| Compound | System | Functional | Remark | Result |
|---|---|---|---|---|
| near-interface Zn_Al in an a-Al₂O₃/a-In₃GaZn₂O₈ stack | 0.7 Å into the amorphous Al2O3 from interface 2, at a site bonded to 5 O | TASK | one site in one model; one charge is only metastable; the glass itself may hold the carrier; the same calculation in HSE06 missed its lab check | Et − Ev (0/-1), a-In₃GaZn₂O₈ -0.31 eV |
| interstitial O near the a-HfO₂/a-In₃GaZn₂O₈ interface | 5.4 Å into the amorphous In3GaZn2O8 from interface 2, bonded to 2 O at charge +2, bonded to 2 In + 1 Zn at charge -2 | r2SCAN meta-GGA | one site in one model; one charge is only metastable; the glass itself may hold the carrier; its depth differs with its charge; the same calculation in HSE06 missed its lab check | Et − Ev (+2/0), a-In₃GaZn₂O₈ -0.09 eV; Et − Ev (+1/0), a-In₃GaZn₂O₈ -0.22 eV |